HSE06 predicts that Nb_Ta in Ta2Mo9 (space group P-1) (1 in every 6 substituted) (remark: doubtful: it includes the strain energy of another functional's geometry) has a substitution energy of 0.20 eV.
HSE06 predicts that V_Rb× in CsRbAuP (space group P21/m) (32-atom simulation cell) (remark: doubtful) has a net spin moment of the cell of 1 μB.
PBEsol predicts that the (001) surface of SrSeO4 (space group I41/a) (6.1 Å film) has an electron affinity of 3.41 eV.
HSE06 predicts that the CsAuSe2S (0 0 1) surface (space group C2/c) (t_film = 14.1 Å) has a mean distance to the nearest neighbour of 2.545 Å, a distance between the film's outermost nuclei of 13.70 Å and a shortest distance between two atoms of 2.221 Å.
BLYP gives the RuCu (11-20) surface (space group P-6m2) (t_film = 7.8 Å) (remark: doubtful) a density of states within about 0.2 eV of the Fermi level of 1.339 states/eV per atom.
LDA predicts that the (101) surface of Mn2GeSe4 (space group I-42m) (10.1 Å film) (remark: not the ground state) has a magnetic moment of 1.41 μB/atom.
HISS gives SnGe2Si4 (space group Imm2) a calculated widest gap near the Fermi level of 0.809 eV and a calculated gap between filled and empty levels of 0.809 eV.
PBEsol predicts that Sr2AuCu3Sn4 (space group C222) has a density of states within about 0.4 eV of the Fermi level of 0.401 states/eV per atom.
r2SCAN predicts that BaPd2P (space group I41/amd) has a lattice constant a of 5.170 Å and a lattice constant c of 15.48 Å.
PBEsol predicts that Co_Fe in MnFeSi2 (space group P4/mmm) (1 in every 8 substituted) has a substitution energy of -0.15 eV.
PET-OMat-S (machine-learned potential) predicts that the (001) surface of ScTi3 (space group Pmmn) (5.2 Å film) has a surface energy of 1.31 J/m2.
WC gives the CrFe5Ni6 (1 0 0) surface (space group C2/m) (t_film = 6.1 Å) (remark: doubtful) a magnetic moment of 1.12 μB/atom.
SCAN gives a freestanding sheet of TiNbMoS6 (remark: doubtful: the cell and its end members may not have kept one structure) an energy of mixing from Ti2MoS6 and Nb2MoS6 as such sheets of 14.87 meV/atom.
BLYP gives Ti9VSi6 (space group P312) a density of states within about 0.4 eV of the Fermi level of 0.715 states/eV per atom.
HSE06 gives Cd_Zn× (site 2 of 2) in Mg3CdZn2Se6 (space group Cm) (relative to the pure elements, supercell of 36 atoms) (remark: doubtful: it includes the strain energy of another functional's geometry) a formation energy of 0.20 eV.
LDA gives a neutral Se-on-Br antisite in a sheet of PtSe2Br2 (20-atom cell) (remark: doubtful) a work function of 5.99 eV.